Simulation summary

[r2SCAN] Li7Sr8Mg3Ga8Al14N31 [P1, triclinic]: density = 4.24 g cm⁻³
[r2SCAN] pyrite-type platinum diphosphide [Pa-3, cubic]: density = 9.10 g cm⁻³, energy of cohesion = 4.94 eV atom⁻¹ [measured: density = 9.245 g/cm³ (x-ray)]
[r2SCAN] CsScReIr4Ge2 [P4/mmm, tetragonal]: density = 11.39 g cm⁻³, energy of cohesion = 5.74 eV atom⁻¹, D(EF) = 0.352 per eV per atom
[r2SCAN] Lu3Ni25 [P3m1, trigonal]: density = 9.69 g cm⁻³, energy above the lowest-energy combination of other phases = 40 meV/atom, energy of cohesion = 4.77 eV atom⁻¹, D(EF) = 1.05 per eV per atom
[r²SCAN+rVV10] Bi8Se [P-3m1]: density = 9.85 g cm⁻³, energy above the lowest-energy combination of other phases = 90 meV/atom, energy of cohesion = 2.55 eV atom⁻¹, D(EF) = 0.77 per eV per atom
[r2SCAN] TlCrGeSeS3 [P21/m, monoclinic]: density = 5.17 g cm⁻³, energy above the lowest-energy combination of other phases = 80 meV/atom, energy of cohesion = 3.56 eV atom⁻¹
[r²SCAN+rVV10] Cs5Ba4Ta4O16 [Cmmm, orthorhombic]: density = 6.02 g cm⁻³, energy above the lowest-energy combination of other phases = 36 meV/atom, energy of cohesion = 6.04 eV atom⁻¹, D(EF) = 0.05 per eV per atom
[r2SCAN] Mo2CS2 [Cmcm, orthorhombic]: density = 4.55 g cm⁻³, energy above the lowest-energy combination of other phases = 486 meV/atom, energy of cohesion = 5.11 eV atom⁻¹, D(EF) = 0.36 per eV per atom
[r2SCAN] Cs2Cu3Se4 [C2/m, monoclinic]: density = 5.35 g cm⁻³, energy above the lowest-energy combination of other phases = 70 meV/atom, energy of cohesion = 3.20 eV atom⁻¹, D(EF) = 0.83 per eV per atom
[r2SCAN] SrSc4O6 [Cmcm]: density = 4.55 g cm⁻³, energy above the lowest-energy combination of other phases = 78 meV/atom, energy of cohesion = 6.61 eV atom⁻¹, D(EF) = 0.33 per eV per atom
[r²SCAN+rVV10] Mg2In2Se5 [R3m, rhombohedral]: density = 4.87 g cm⁻³, energy above the lowest-energy combination of other phases = 76 meV/atom, energy of cohesion = 3.46 eV atom⁻¹
[HSEsol] KCu15Ga16Te32 [P-4]: density = 5.89 g cm⁻³, energy above the lowest-energy combination of other phases = 27 meV/atom
[r2SCAN] Mn2Au2OS3 [P3m1]: density = 7.24 g cm⁻³, energy above the lowest-energy combination of other phases = 127 meV/atom, energy of cohesion = 3.86 eV atom⁻¹, D(EF) = 0.29 per eV per atom
[r2SCAN] hcp wolfram, non-spin-polarized: density = 18.66 g cm⁻³, D(EF) = 0.869 per eV per atom [measured: W (Im-3m): density = 19.25 g/cm³ (near STP)]
[r2SCAN] Zr4TaN5 [I4/mmm, tetragonal]: density = 8.71 g cm⁻³, energy above the lowest-energy combination of other phases = 98 meV/atom, energy of cohesion = 7.20 eV atom⁻¹, D(EF) = 0.32 per eV per atom
[r2SCAN] orthorhombic erbium ultraphosphate: density = 3.69 g cm⁻³, energy above the lowest-energy combination of other phases = -15 meV/atom
[r2SCAN] ScAsSe [P4/nmm, tetragonal]: density = 5.62 g cm⁻³, energy above the lowest-energy combination of other phases = 64 meV/atom, energy of cohesion = 4.53 eV atom⁻¹, D(EF) = 0.14 per eV per atom
[r2SCAN] GdAl [Pbcm]: density = 6.33 g cm⁻³, energy above the lowest-energy combination of other phases = 26 meV/atom, energy of cohesion = 4.25 eV atom⁻¹, D(EF) = 0.58 per eV per atom [measured: density = 6.374 g/cm³ (rhombic, X-ray density)]
[r2SCAN] Cs2SrF4 [I4/mmm, tetragonal]: density = 4.26 g cm⁻³, energy above the lowest-energy combination of other phases = 19 meV/atom, energy of cohesion = 4.38 eV atom⁻¹
[r2SCAN] CaAgTlIn [Pmma, orthorhombic]: density = 7.79 g cm⁻³, energy above the lowest-energy combination of other phases = 12 meV/atom, energy of cohesion = 2.71 eV atom⁻¹, D(EF) = 0.32 per eV per atom
[PBEsol] Hf3InB5 [P-6m2]: density = 10.98 g cm⁻³, energy above the lowest-energy combination of other phases = 22 meV/atom, D(EF) = 0.26 per eV per atom
[r²SCANh] Ga15AlSn7SiO40 [Pm, monoclinic]: density = 5.75 g cm⁻³
[r2SCAN] Y2Co3Ni [R-3m, rhombohedral]: density = 7.38 g cm⁻³, energy above the lowest-energy combination of other phases = 33 meV/atom, energy of cohesion = 4.69 eV atom⁻¹, D(EF) = 0.30 per eV per atom
[r2SCAN] Zr4AgHg3 [I4/mmm]: density = 10.62 g cm⁻³, energy above the lowest-energy combination of other phases = 24 meV/atom, energy of cohesion = 3.56 eV atom⁻¹, D(EF) = 0.57 per eV per atom
[optB86b-vdW] Tl2CaTe2 [R-3m, rhombohedral]: density = 6.79 g cm⁻³, energy above the lowest-energy combination of other phases = 40 meV/atom
[r2SCAN] MgZnSnO4 [Imma, orthorhombic]: density = 5.64 g cm⁻³, energy above the lowest-energy combination of other phases = -8 meV/atom, energy of cohesion = 4.68 eV atom⁻¹
[r2SCAN] LiCuP2N4 [C2221, orthorhombic]: density = 4.05 g cm⁻³, energy above the lowest-energy combination of other phases = 64 meV/atom, energy of cohesion = 4.49 eV atom⁻¹
[r2SCAN] LuNiAs [F-43m, cubic]: density = 9.70 g cm⁻³, energy above the lowest-energy combination of other phases = 113 meV/atom, energy of cohesion = 4.97 eV atom⁻¹
[r²SCAN+U] Li4Fe3CrO8 [C222]: density = 4.40 g cm⁻³, energy above the lowest-energy combination of other phases = 15 meV/atom
[r2SCAN] Ce2SbO2 [P-3m1, trigonal]: density = 6.88 g cm⁻³, energy above the lowest-energy combination of other phases = 126 meV/atom, energy of cohesion = 6.04 eV atom⁻¹, D(EF) = 1.47 per eV per atom
[LDA] SrNiRhGa2 [P4/nmm, tetragonal]: density = 7.50 g cm⁻³, energy above the lowest-energy combination of other phases = 34 meV/atom, D(EF) = 0.49 per eV per atom
[r2SCAN] Ca2SnSe3 [C2/c, monoclinic]: density = 4.50 g cm⁻³, energy above the lowest-energy combination of other phases = 39 meV/atom, energy of cohesion = 4.16 eV atom⁻¹